First-principles data

Crystal & Symmetry & Case & Functional & Remark & Result \\
\hline
hexagonal AlN & P6₃mc & knocked-on nitrogen atom, wurtzite structure, bonded to 4 Al, 192-atom cell at 0 K, kicked about 3° off [10-10], 59° from pointing at a bonded neighbour, on a line that passes 0.5 Å from the Al atom 3.6 Å ahead, one trajectory after a recoil of 15.7 eV & PBEsol on r2SCAN geometries & not checked against measurements & energy stored in the relaxed damage 8.67 eV \\
Al₂O₃ & - & knocked-on oxygen atom, corundum structure, bonded to 4 Al, 190-atom cell at 0 K, kicked about 3° off the line of one of its bonds, towards that neighbour, 3° from pointing at a bonded neighbour, 120° from the c axis, on a line that passes 0.1 Å from the Al atom 1.9 Å ahead, one trajectory after a recoil of 42.8 eV & HSE06 on r2SCAN geometries & not checked against measurements & energy stored in the relaxed damage 5.82 eV \\
Si₃N₄ & - & knocked-on silicon atom, β-Si3N4 structure, bonded to 4 N, 182-atom cell at 0 K, kicked along [0.23 0.03 -0.26 1], 60° from pointing at a bonded neighbour, on a line that passes 1.2 Å from the N atom 3.4 Å ahead, one trajectory after a recoil of 35.7 eV & RPBE on r2SCAN geometries & not checked against measurements; run without spin, though a magnetic state lies lower & energy stored in the relaxed damage 13.72 eV \\
SiC & P63mc & recoiling Si atom, 4H polytype, on one of the polytype's inequivalent sites, bonded to 4 C, 192-atom cell at 0 K, kicked along [0.71 0.07 -0.78 1], 22° from pointing at a bonded neighbour, on a line that passes 0.7 Å from the C atom 1.8 Å ahead, one trajectory after a recoil of 67.5 eV & PBEsol on r2SCAN geometries & not checked against measurements; run without spin, though a magnetic state lies lower & energy stored in the relaxed damage 23.06 eV \\
GaAs & F-43m & recoiling As atom, bonded to 4 Ga, 144-atom cell at 0 K, kicked along [0.17 -1 0.01], 48° from pointing at a bonded neighbour, on a line that passes 1.6 Å from the Ga atom 4.4 Å ahead, one trajectory after a recoil of 15.7 eV & RPBE on r2SCAN geometries & not checked against measurements & energy stored in the relaxed damage 6.92 eV \\
SiGe & F-43m & recoiling Ge atom, bonded to 4 Si, 144-atom cell at 0 K, kicked along [-0.08 -1 -0.75], 33° from pointing at a bonded neighbour, on a line that passes 0.6 Å from the Ge atom 3.9 Å ahead & r2SCAN molecular dynamics & not checked against measurements & energy stored in the relaxed damage (after a recoil of 17.2 eV) 3.00 eV \\
cubic MgO & Fm3̄m & knocked-on oxygen atom, bonded to 6 Mg, 184-atom cell at 0 K, kicked about 3° off [110], 44° from pointing at a bonded neighbour, on a line that passes 0.2 Å from the O atom 3.0 Å ahead, one trajectory after a recoil of 20.6 eV & HSE06 on r2SCAN geometries & not checked against measurements & energy stored in the relaxed damage 9.68 eV \\
HfO₂ & - & knocked-on oxygen atom, monoclinic baddeleyite structure, axes a < b < c, β = 99°, bonded to 4 Hf, 192-atom cell at 0 K, kicked along [1 0.07 0.37], 61° from pointing at a bonded neighbour, on a line that passes 0.9 Å from the O atom 2.8 Å ahead, one trajectory after a recoil of 27.1 eV & DFT (r2SCAN) & not checked against measurements & energy stored in the relaxed damage 5.12 eV \\
SiO₂ & - & knocked-on silicon atom, α-quartz structure, bonded to 4 O, 180-atom cell at 0 K, kicked along [0.5 0.5 -1 -0.51], 36° from pointing at a bonded neighbour, on a line that passes 0.7 Å from the O atom 3.4 Å ahead, one trajectory after a recoil of 39.1 eV & DFT (r2SCAN) & not checked against measurements & energy stored in the relaxed damage 8.24 eV \\
cubic Ge & Fd3̄m & knocked-on germanium atom, bonded to 4 Ge, 144-atom cell at 0 K, kicked along [0.69 1 -0.38], 54° from pointing at a bonded neighbour, on a line that passes 1.3 Å from the Ge atom 4.5 Å ahead, one trajectory after a recoil of 27.1 eV & DFT (r2SCAN) & not checked against measurements; may depend on the cell's size, as an interstitial ended nearer an image of its vacancy & energy stored in the relaxed damage 6.22 eV \\